{"formula": "trigonal GeMnO6Pt", "sg": "P-31c, No. 163", "xc": "HSE06 hybrid DFT", "computed Eg [eV]": 1.23}
{"formula": "TlAlTe2", "sg": "C2/m", "xc": "HSE06 hybrid DFT", "computed Eg [eV]": 1.22}
{"formula": "cubic IrNbTa2", "sg": "Fm-3m, No. 225", "xc": "r2SCAN meta-GGA", "computed Eg [eV]": 0.00}
{"formula": "B2 RuV", "sg": "Pm-3m, No. 221", "xc": "r2SCAN meta-GGA", "computed Eg [eV]": 0.00, "experiment": "band gap 0 eV (CsCl type, a metal, no gap)"}
{"formula": "FrClF4", "sg": "C2/c", "xc": "r2SCAN meta-GGA", "computed Eg [eV]": 4.21}
{"formula": "monoclinic C3H2CuN7", "sg": "P21/c, No. 14", "xc": "r²SCAN+rVV10", "computed Eg [eV]": 2.31}
{"formula": "SnN2Se2", "sg": "C2/m", "xc": "r²SCAN+rVV10", "computed Eg [eV]": 1.05}
{"formula": "cubic CoNi3Se4", "sg": "P-43m, No. 215", "xc": "r2SCAN meta-GGA", "computed Eg [eV]": 0.00}
{"formula": "monoclinic Ag9BaZn3", "sg": "C2/m, No. 12", "xc": "r2SCAN meta-GGA", "computed Eg [eV]": 0.00}
{"formula": "C5H6ClNO5", "sg": "P-1", "xc": "r²SCAN+rVV10", "computed Eg [eV]": 3.18}
{"formula": "trigonal AgCl6NaTi", "sg": "P312, No. 149", "xc": "r²SCAN+rVV10", "computed Eg [eV]": 1.21}
{"formula": "rhombohedral CsPuSe2", "sg": "R-3m, No. 166", "xc": "HSE06 hybrid DFT", "computed Eg [eV]": 1.56}
{"formula": "triclinic C21H25NO6", "sg": "P1, No. 1", "xc": "r²SCAN+rVV10", "computed Eg [eV]": 3.50}
{"formula": "NiPt", "sg": "P-6m2", "xc": "HSE06 hybrid DFT", "computed Eg [eV]": 0.00, "experiment": "Pt0.5Ni0.5 (alloy, disordered fcc, Fm-3m): band gap 0 eV (a metal, no gap)"}
{"formula": "tetragonal BaPd2Sb2", "sg": "P4/nmm, No. 129", "xc": "HSE06 hybrid DFT", "computed Eg [eV]": 0.00}
{"formula": "orthorhombic NiO4Te", "sg": "Imma, No. 74", "xc": "HSE06 hybrid DFT", "computed Eg [eV]": 2.44}
{"formula": "orthorhombic Fe2Si", "sg": "Pnma, No. 62", "xc": "HSE06 hybrid DFT", "computed Eg [eV]": 0.00}
{"formula": "orthorhombic Au3Ca2La", "sg": "Cmmm, No. 65", "xc": "r2SCAN meta-GGA", "computed Eg [eV]": 0.00}
{"formula": "rhombohedral B3Ba3O9Rh", "sg": "R-3, No. 148", "xc": "HSE06 hybrid DFT", "computed Eg [eV]": 3.81}
{"formula": "monoclinic Ni3O14P4Zn", "sg": "P21/c, No. 14", "xc": "HSE06 hybrid DFT", "computed Eg [eV]": 5.30}
{"formula": "Zr2TiAg2", "sg": "Cmmm", "xc": "r2SCAN meta-GGA", "computed Eg [eV]": 0.00}
{"formula": "KRu(PO4)2", "sg": "P-1", "xc": "HSE06 hybrid DFT", "computed Eg [eV]": 2.17}
{"formula": "monoclinic Br6FeMnRb2", "sg": "C2/m, No. 12", "xc": "r²SCAN+U+rVV10", "computed Eg [eV]": 2.42}
{"formula": "La2MnZnAs2O2", "sg": "P-4m2", "xc": "r2SCAN meta-GGA", "computed Eg [eV]": 1.44}